Compound, Space group, Method, Calculated minimum vertical gap between the valence and conduction bands [eV]
orthorhombic FeGaN2, "Pna2_1, no. 33", HSE06, 3.28
orthorhombic BaB2Se6, "Cmce, no. 64", HSE06, 2.63